Calculated properties

| crystal | system | functional | remark | initial-state O 1s core-level binding energy shift relative to the O average in the defect-free film [eV] | initial-state contribution to the O 1s binding energy shift, referenced to the same atom with no defect present [eV] |
|---|---|---|---|---|---|
| InGaZnO4 (amorphous) | O atom (bonded to 1 Ga and 2 Zn; 3.01 Å from the defect) at interstitial H (charge -1; as H on metal; nearest metals Ga at 1.7 Å, Zn at 1.7 Å, Ga at 3.0 Å, In at 3.3 Å and Ga at 3.4 Å) | DFT (r2SCAN) | not checked against measurements; a learned potential made the glass; the structure isn't a minimum in HSE06; usually not the lowest form at this charge; without the cell's charged background, about 0.2 eV higher per unit of positive charge; with the core hole its sign may differ | 0.04 | 0.09 |